First-principles data

RbCdGeAs2 in No. 2 was studied in r2SCAN+rVV10, where its energy of the next band above the CBM at the same k-point, relative to the CBM equals 0.50 eV, its closest approach in energy of the top valence band to the next lower band around the VBM equals 0.30 eV, its effective hole mass mh* along the direction of smallest mass equals 0.39 m0, its maximum eigenvalue of the hole effective-mass tensor equals 18.78 m0, its splitting between the spin-up and spin-down valence band maxima equals 0.00 eV and its vertical energy spacing from the valence band edge to the next band below equals 0.49 eV.
ordered W0.625Mo0.375 in No. 123 was studied in r2SCAN meta-GGA, where its intraband plasma energy at the r2SCAN level equals 7.34 eV, its r2SCAN resistivity of a square wire of width 8 nm at 300 K equals 17.3 μΩ-cm, its electrical resistivity due to phonon scattering at 77 K, calculated with Ziman's formula and the r2SCAN functional equals 0.71 μΩ-cm, its Drude relaxation time at 300 K (r2SCAN) equals 15.5 fs, its temperature coefficient of the phonon-limited resistivity at 300 K in r2SCAN equals 0.375 % per K and its resistivity ratio of the least conductive to the most conductive direction at the r2SCAN level equals 1.12.
Within HSE06 hybrid DFT, ordered Ga0.25Al0.75P in No. 215 is found to have a calculated energy band gap of 2.30 eV.
AuSbF6 in No. 148 was studied in PBE0, where its calculated energy band gap equals 3.43 eV.
Within r2SCAN+rVV10, Y3Te2S in P-3m1 is found to have a V/N of 26.1 Å^3/atom.
BaCo2Si2 in No. 139 was studied in r2SCAN meta-GGA, where its net spin moment equals 0.00 Bohr magnetons per atom.
LiSrMgSiN3 in No. 12 was studied in r2SCAN meta-GGA, where its net spin moment equals 0.00 Bohr magnetons per atom.
spinel CdSc2Se4 was studied in strained cells' levels (r2SCAN, without spin-orbit coupling), where its hole deformation potential equals 0.9 eV.
Ce2OsSi3 in No. 69 was studied in r2SCAN meta-GGA (remark: the magnetic order is undecided), where its net spin moment equals 0.00 Bohr magnetons per atom.
Within HSE06 hybrid DFT, alpha-tin selenide in No. 62 is found to have a calculated energy band gap of 0.96 eV. In experiments on it, the band gap is 0.9 eV (orthorhombic).
Within r2SCAN meta-GGA, the (122) surface of FeCo2B in Pnma is found to have a work function Φ of 4.68 eV.
Within r2SCAN meta-GGA, IrAl3 in No. 194 is found to have a bulk modulus B0 of 165 GPa.